Simulation summary

At the GGA-PBEsol level, In5AlP4As2 (space group P3m1) (+3% biaxial strain in the (11-20) plane) shows an energy relative to the unstrained structure of 17.04 meV atom⁻¹ and an avg. in-plane stress (+ = tension) of 3.453 GPa. At the MACE-MPA-0 (machine-learned potential) level, D019 MoIr3 (-0.5% biaxial strain in the (0001) plane) shows an energy relative to the unstrained structure of 1.868 meV atom⁻¹ and an avg. in-plane stress (+ = tension) of -4.173 GPa. According to PET-OMat-S (machine-learned potential), Co2CuAl3 (space group P4/mmm) (+1.5% biaxial strain in the (100) plane, other dimensions held) has an energy relative to the unstrained structure of 5.385 meV atom⁻¹ and an avg. in-plane stress (+ = tension) of 4.548 GPa. According to GGA-PBEsol, Sc3IrO6 (space group R-3) (-0.5% biaxial strain in the (0001) plane) has an energy relative to the unstrained structure of 0.395 meV atom⁻¹ and an avg. in-plane stress (+ = tension) of -0.989 GPa. According to PET-MAD-S 1.6+D3(BJ) (machine-learned potential), SiCl3 (space group R-3) (-1.6% biaxial strain in the (0001) plane) has an energy relative to the unstrained structure of 0.967 meV atom⁻¹ and an avg. in-plane stress (+ = tension) of -0.365 GPa. According to GGA-PBEsol, tetragonal silver indium diselenide (+2.4% uniaxial strain along [001], other dimensions held) has an energy relative to the unstrained structure of 2.785 meV atom⁻¹ and an axial stress under uniaxial loading (tensile positive) of 1.517 GPa. According to revTPSS, Si4Ge3Sn (space group Pmm2) (+4.5% biaxial strain in the (010) plane) has an energy relative to the unstrained structure of 44.88 meV atom⁻¹ and an avg. in-plane stress (+ = tension) of 6.495 GPa. According to CHGNet 0.3.0 (machine-learned potential), iron monoboride (space group Cmcm) (+1.5% uniaxial strain along [010]) has an energy relative to the unstrained structure of 0.706 meV atom⁻¹ and an axial stress under uniaxial loading (tensile positive) of 1.852 GPa. According to GGA-PBEsol, B-tantalum(V) oxide (space group C2/c) (+2.25% uniaxial strain along [100], other dimensions held) has an energy relative to the unstrained structure of 4.948 meV atom⁻¹ and an axial stress under uniaxial loading (tensile positive) of 6.601 GPa. At the r²SCAN+D3(BJ) level, CaPS3 (space group R-3) (+4.5% uniaxial strain along [1-100]) shows an energy relative to the unstrained structure of 8.718 meV atom⁻¹ and an axial stress under uniaxial loading (tensile positive) of 2.683 GPa. According to SevenNet-0 (machine-learned potential), Mo15Co (space group Pm-3m) (+1.5% uniaxial strain along [111]) has an energy relative to the unstrained structure of 0.347 meV atom⁻¹ and an axial stress under uniaxial loading (tensile positive) of 0.559 GPa. At the EAM (force field) level, TaPt2Ni (space group I4/mmm) (+3% uniaxial strain along [001]) (remark: doubtful: it relaxed to a cell whose proportions differ from the given one's by over 8%) shows an energy relative to the unstrained structure of 3.369 meV atom⁻¹ and an axial stress under uniaxial loading (tensile positive) of 2.565 GPa. At the PET-OMat-S (machine-learned potential) level, gallium orthoniobate (space group C2/m) (+0.75% uniaxial strain along [100]) shows an energy relative to the unstrained structure of 0.311 meV atom⁻¹ and an axial stress under uniaxial loading (tensile positive) of 1.039 GPa. At the PET-OMat-S+D3(BJ) (machine-learned potential) level, C6H7N3O3 (space group P21/c) (+1.6% biaxial strain in the (001) plane) shows an energy relative to the unstrained structure of 0.420 meV atom⁻¹ and an avg. in-plane stress (+ = tension) of 0.458 GPa. At the DFT-LDA level, CaPb3 (space group Pm-3m) (-2% biaxial strain in the (001) plane) shows an energy relative to the unstrained structure of 4.014 meV atom⁻¹ and an avg. in-plane stress (+ = tension) of -1.198 GPa. According to r²SCAN, Ba6SSe3Te2 (space group C2/m) (-1.6% biaxial strain in the (100) plane) has an energy relative to the unstrained structure of 6.378 meV atom⁻¹ and an avg. in-plane stress (+ = tension) of -1.640 GPa. At the Stillinger-Weber (force field) level, CdHg2S2Se (space group R3m) (-1.5% biaxial strain in the (0001) plane) shows an energy relative to the unstrained structure of 4.267 meV atom⁻¹ and an avg. in-plane stress (+ = tension) of -1.782 GPa. According to r²SCAN+D3(BJ), BiZnPTe (space group R-3m) (-0.5% biaxial strain in the (0001) plane) has an energy relative to the unstrained structure of 0.485 meV atom⁻¹ and an avg. in-plane stress (+ = tension) of -0.573 GPa. At the MACE-MPA-0 (machine-learned potential) level, MgAgAs-type ErNiSb (+2% biaxial strain in the (110) plane) shows an energy relative to the unstrained structure of 9.877 meV atom⁻¹ and an avg. in-plane stress (+ = tension) of 3.617 GPa. According to PET-MAD-S 1.6 (machine-learned potential), BaSrO2 (space group P-6m2) (+2% uniaxial strain along [11-20]) has an energy relative to the unstrained structure of 1.888 meV atom⁻¹ and an axial stress under uniaxial loading (tensile positive) of 1.647 GPa. According to PET-MAD-S 1.6 (machine-learned potential), Mn2FeCo (space group Amm2) (+0.5% biaxial strain in the (001) plane) has an energy relative to the unstrained structure of 0.792 meV atom⁻¹ and an avg. in-plane stress (+ = tension) of 2.404 GPa. According to GGA-PBEsol, NaSrRhF6 (space group P312) (+2.4% biaxial strain in the (0001) plane) has an energy relative to the unstrained structure of 3.155 meV atom⁻¹ and an avg. in-plane stress (+ = tension) of 1.424 GPa. At the GGA-PBEsol level, CsRb4CuSb2 (space group R-3m) (+1.5% shear strain between [0001] and [1-100]) shows an energy relative to the unstrained structure of 0.053 meV atom⁻¹ and a shear stress of 0.028 GPa. At the PET-OMAD-S+D3(BJ) (machine-learned potential) level, delafossite YCuO2 (space group R-3m) (+3% biaxial strain in the (0001) plane) shows an energy relative to the unstrained structure of 15.99 meV atom⁻¹ and an avg. in-plane stress (+ = tension) of 5.485 GPa.